Within r²SCAN+U, rhombohedral CrO3V (No. 148) is found to have a misfit strain for the best symmetry-preserving match to Ni(111) of 1.4 %, a minimum coincidence cell area A_min on Ni(111) (misfit ≤ 2%) of 21 Å², an in-plane strain for the best simple symmetry-conserving match to the nickel (111) substrate of 1.4 % and a misfit strain for the best simple lattice match to Ni(111) of 1.4 %.

rhombohedral CrNiO3 (No. 155) was studied in r²SCAN+U, where its misfit strain for the best symmetry-preserving match to Ni(111) equals 0.6 %, its minimum coincidence cell area A_min on Ni(111) (misfit ≤ 2%) equals 21 Å², its in-plane strain for the best simple symmetry-conserving match to the nickel (111) substrate equals 0.6 % and its misfit strain for the best simple lattice match to Ni(111) equals 0.6 %.